Simulation summary

1. KCaBr3 (Cmcm): r²SCAN+rVV10 min. optical phonon freq. 43 1/cm, highest Γ-point phonon frequency including LO–TO splitting 254 1/cm, summed width of the hyperbolic frequency windows 117 1/cm
2. SrBe3O4 (P-62c): r²SCAN+rVV10 magnetic moment per atom 0.00 μ_B/atom